DFT results

[r2SCAN] In4GaAsP4 (Imm2): orientationally averaged effective hole mass (harmonic average) = 0.166 m_e
[r2SCAN+SOC] Li3Lu2ScPt3Sn3 (Imm2) (remark: doubtful): orientationally averaged effective hole mass (harmonic average) = 0.298 m_e